Q: What does r2SCAN give for In3Zr [I4/mmm]?
A: The G is 54 GPa and the Young's modulus (Y) is 134 GPa.

Task: estimate the r2SCAN result for Pd6S(0001) surface [P-31c].
Answer: work function 5.3 eV

Task: estimate the r2SCAN result for CaF5Ni [C2/c].
Answer: bulk modulus B0 80 GPa

Q: What does PBEsol give for Th2Tl(321) surface [I4/mcm]?
A: The γ_surf is 1.2 J/m2.

Task: estimate the r2SCAN result for Co2Pt3 [I4/mmm].
Answer: max. atomic moment 2.24 μ_B, magnetisation μ0M 0.89 T, magnitude of the spin polarization at the Fermi level 53 % and energy of the lowest non-ferromagnetic order relative to the ferromagnetic state 16 meV per magnetic atom

Q: What does r2SCAN+rVV10 give for MgO3Zn2(100) surface [Cmc21]?
A: The VBM depth below vacuum is 6.5 eV.

Task: estimate the r2SCAN, against HSE06's band edges result for Ni on Sn's site in Be2Sn2AsP3 [C2].
Answer: EA − EV 0.26 eV, depth ΔE of the deepest defect level from the closer of Ec and Ev 0.53 eV, defect PL peak position 0.81 eV and classical energy barrier to non-radiative capture at the defect 1.21 eV

Q: What does r2SCAN+rVV10 give for HfSe4Ta [C2/m]?
A: The E_f is -1.2 eV atom⁻¹.

Task: estimate the r2SCAN result for Ir7O48Sr24Zn [P-1].
Answer: bulk modulus B0 100 GPa

Q: What does r2SCAN give for C2GeHf3 [P63/mmc]?
A: The E_f is -1.0 eV atom⁻¹.

Task: estimate the r2SCAN result for the (100) surface of In4GeS3 [I4/mmm].
Answer: γ_surf 0.3 J/m2

Task: estimate the the study of a molecule's splitting in DFT (r2SCAN, on a path from the gas that only a learned potential relaxed) result for BiSc6Se3(100) surface [P21/m] (remark: on (100)).
Answer: r2SCAN activation energy for H2 dissociation from the gas phase 0 eV